DFT results

barium silver aluminum oxide (Ba₂AgAl₂O₆) (#12) by r2SCAN → D_calc 4.727 g/cc, nearest-neighbor distance averaged over all atoms 1.943 angstrom, a 11.85 angstrom, b-axis lattice constant 5.719 angstrom, lattice parameter c 6.024 angstrom, conventional unit cell angle β 113.6 degrees
Ti4MnMoNi2 (P4/mmm) by PBEsol → density of states within about 0.2 eV of the Fermi energy 0.777 states/eV per atom, GH 55.87 GPa, E_VRH 152.0 GPa, c11 261.0 GPa, c12 176.4 GPa, c13 115.3 GPa